{"formula": "ordered Mg0.125Zn0.875Se", "sg": "F-43m, cubic", "case": "Bi substituting for Zn, an ordered alloy, on the 4b site with 4 Se neighbours at a mean 2.47 Å", "xc": "r2SCAN with HSE06 band edges + a polaron self-interaction correction", "zero phonon line (hole capture at charge 0) [eV]": 1.98, "relaxation energy (hole capture at charge 0) [eV]": 0.61, "mean phonon energy (hole capture at charge 0) [meV]": 14, "lower bound on the Huang Rhys factor (hole capture at charge 0)": 44.5, "classical barrier to nonradiative capture (hole capture at charge 0) [eV]": 0.77, "emission width at 300 K (hole capture at charge 0) [eV]": 0.42}